- monoclinic HfO2, complex formed by Al on the Hf site and interstitial Cu, charge +3, spin 1/2, about C1 symmetry, nucleus: Hf with 7 O at 2.01 to 2.31 Å, 2.14 Å from the atom with the most spin: r2SCAN on HSE06 geometries (remark: the isotropic part lacks core polarization) isotropic hyperfine coupling constant of ¹⁷⁷Hf -19.2 MHz, dipolar ¹⁷⁷Hf hyperfine coupling constant T (A∥ = a_iso + 2T) -0.73 MHz